[r2SCAN+rVV10 and r2SCAN] ordered Sn0.5Ge0.5Se2 (space group P-42c): max. longitudinal piezo coefficient e = 0.06 C/m2, maximum longitudinal piezoelectric strain constant = 3.0 pC/N, maximum shear piezoelectric charge constant = 13.2 pC/N, absolute value of the hydrostatic piezoelectric charge coefficient = 0.0 pC/N, longitudinal piezoelectric g constant maximised over direction = 31.7 mV m/N, maximum thickness-mode electromechanical coupling coefficient k_t² = 0.1 %